Compound, System, Method, Remark, Quadrupole coupling C_Q of ¹⁷O [MHz]
amorphous Ga-Zn oxide (Ga:Zn = 2:1), "O atom (bonded to 2 Ga and 1 Zn at 1.85 to 1.90 Å) (the lower in coupling of 2 such), defect-free, quenched sample 3", LAK on r2SCAN geometries, such values missed their lab check; a learned potential made the glass, 3.26